Compound; Symmetry; System; Functional; Remark; m_e* [m_0]
InAlPAs; P3m1; -3% uniaxial strain along [1-100]; r2SCAN+D3(BJ); -; 0.38
Sr₂HfPtO₆; C2/m; pressurized to 20 GPa; SOGGA; -; 0.47
CsRb2Ag3As2; R-3m; -3% biaxial strain in the (0001) plane; hybrid DFT (HSE06); -; 0.30
Sr₁₀N₄SeS₃; P1; -1% (010) biaxial strain; rev-vdW-DF2; -; 0.27
RbLiH₂Br₂Cl₂; C2; uniaxial ε_[010] = +2.4%, ε_⊥ = 0; DFT (PBEsol); -; 0.41
TiSiO₄; Cmmm; -; DFT (PBEsol); -; 0.82
C₂₀H₁₆Br₂; P-1; -; r2SCAN+D3(BJ)+SOC; -; 1.59
C₆H₆N₂O₄S; Cc; +1.5% shear deformation between [001] and [010]; r2SCAN+D3(BJ); doubtful; 5.46
ZrTi₃Pt₄In₂Sb₂; C2; -; DFT (PBEsol); doubtful; 0.77
C₈H₁₈N₂O₄; C2/m; pressurized to 2 GPa; mTASK; doubtful; 2.47
Ta2Pt2AlIn; P-4m2; -; DFT (PBEsol); -; 0.19
LiNaBi₂Ti₄O₁₂; Amm2; -; DFT (PBEsol); doubtful: it relaxed to a cell whose proportions differ from the given one's by over 8%; 0.65